{"compound": "NbSnS2Se2", "space_group": "C2/m", "method": "PBEsol+DMFT", "largest local d moment surviving at long times in the paramagnet [Bohr magnetons]": 0.231, "largest instantaneous d-shell moment m_inst [Bohr magnetons]": 1.681, "quasi-particle mass in units of the bare band mass": 1.133}